{"formula": "CsCuMgS2", "sg": "I-4m2", "xc": "r2SCAN", "shear modulus [GPa]": 22, "Young's modulus [GPa]": 54}
{"formula": "Hf2MoPd", "sg": "Fm-3m", "xc": "r2SCAN", "shear modulus [GPa]": 77, "Young's modulus [GPa]": 201}
{"formula": "Ruddlesden–Popper Ca3Mn2O7", "sg": "Cmc2_1", "xc": "r2SCAN+U", "shear modulus [GPa]": 87, "Young's modulus [GPa]": 222}
{"formula": "Sc2HfN3", "sg": "P-3m1", "xc": "r2SCAN", "shear modulus [GPa]": 181, "Young's modulus [GPa]": 431}
{"formula": "Cu4Au5", "sg": "I4/mmm", "xc": "r2SCAN", "shear modulus [GPa]": 29, "Young's modulus [GPa]": 81}
{"formula": "GaAlSe3", "sg": "Cc", "xc": "r2SCAN", "shear modulus [GPa]": 23, "Young's modulus [GPa]": 57}
{"formula": "BaCdOTe", "sg": "P6_3mc", "xc": "r2SCAN", "shear modulus [GPa]": 19, "Young's modulus [GPa]": 51}
{"formula": "Ca5Al2", "sg": "R-3m", "xc": "r2SCAN", "shear modulus [GPa]": 19, "Young's modulus [GPa]": 46}
{"formula": "NiCrO4·H2O", "sg": "C2/c", "xc": "r2SCAN+U", "shear modulus [GPa]": 26, "Young's modulus [GPa]": 65}
{"formula": "Hg5Re2O10", "sg": "P21/c", "xc": "r2SCAN+rVV10", "shear modulus [GPa]": 13, "Young's modulus [GPa]": 37}
{"formula": "magnesite (MgCO3)", "xc": "r2SCAN+U", "shear modulus [GPa]": 72, "Young's modulus [GPa]": 179, "experimental value": "shear modulus = 67.93 GPa (calcite type, 298 K, Hill average from measured single-crystal stiffnesses, ultrasonic pulse), Young's modulus = 169.7 GPa (magnesite)"}
{"formula": "Na2ZnSnO4", "sg": "Pc", "xc": "r2SCAN+rVV10", "shear modulus [GPa]": 22, "Young's modulus [GPa]": 59}